[rMS-RPBEl] CsNaPtAs2 (100) surface [Cmcm, No. 63], 13.6 Å film: IP = 2.45 eV
[optB88-vdW] MgTi2C [R-3m, No. 166], Si_C defect, 1 in 7 (remark: doubtful: it includes the strain energy of another functional's geometry): ΔE_sub = 2.83 eV
[MS0] Tl2MnSnBr6 [R-3, No. 148]: volume per atom = 33.5 Å³ per atom
[PBEsol+SOC] Y3CoAlS7 [P63], neutral Al-on-Y antisite, 24-atom cell: total spin magnetic moment of the cell = 2.004 Bohr magnetons, largest on-site spin moment = 1.156 Bohr magnetons, maximum on-site orbital magnetic moment (absolute value) = 0.080 Bohr magnetons
[MACE-MPA-0 (machine-learned potential)] V6CrGe [Pm-3, No. 200], H_i⁰ defect, 32-atom cell, from the pure elements: formation energy = -0.33 eV
[HISS+SOC] Ta2V3W [R-3m, No. 166], Ta_V⁰ defect, 24-atom cell: electronic density of states near the Fermi level (within about 0.4 eV) = 0.361 states/eV per atom
[DFT (PBEsol)] Ti2MoC2Si [P63mc, No. 186]: electronic density of states near the Fermi level (within about 0.4 eV) = 0.371 states/eV per atom
[r2SCAN meta-GGA] Rb2AgVSe4 (100) surface [Fddd, No. 70], 5.9 Å film: total magnetic moment per atom = 0.12 μ_B/atom